PBEsol gives the (11-20) Fe2CoNi surface in R3m, No. 160 (film 3.7 angstroms in thickness) a work function φ of 4.36 eV.
MS1 predicts that the (100) InAl8 surface in I4/mmm, No. 139 (film 13.2 angstroms in thickness) has a work function φ of 4.12 eV.
PBEsol predicts that the (100) CaCo2P2 surface in P4/nmm, No. 129 (film 3.8 angstroms in thickness) has a work function φ of 3.69 eV.
r2SCAN predicts that the (10-10) MgCu3Zn2 surface in P6_3/mmc, No. 194 (film 3.6 angstroms in thickness) (remark: doubtful) has a work function φ of 4.15 eV.